Simulation summary

Task: estimate the HSE06 hybrid DFT result for monoclinic NaLiP2O6 (space group C2, #5).
Answer: formation energy per atom -2.31 eV atom⁻¹

Q: What does r2SCAN meta-GGA give for double perovskite La2MgIrO6?
A: The formation energy per atom is -2.78 eV atom⁻¹.

Q: What does r²SCAN+U give for monoclinic AgNiCo3O8 (space group C2/m, #12)?
A: The formation energy per atom is -0.84 eV atom⁻¹.

Task: estimate the r2SCAN meta-GGA result for tetragonal ferrous molybdate (space group I41md, #109).
Answer: formation energy per atom -1.88 eV atom⁻¹
As measured, FeMoO4 (phase not stated) has a formation enthalpy of -1075 kJ/mol (298 K).

Q: What does r2SCAN meta-GGA give for trigonal KAgPdF6 (space group P312, #149)?
A: The formation energy per atom is -1.85 eV atom⁻¹.

Q: What does r2SCAN meta-GGA give for orthorhombic Ca4Ag3Ge (space group Pmn21, #31)?
A: The formation energy per atom is -0.41 eV atom⁻¹.

Q: What does r2SCAN meta-GGA give for orthorhombic Mg2MnH7 (space group Pmmn, #59)?
A: The formation energy per atom is -0.21 eV atom⁻¹.

Q: What does r²SCAN+rVV10 give for rhombohedral Ga2CrSbTe3 (space group R3m, #160)?
A: The formation energy per atom is -0.34 eV atom⁻¹.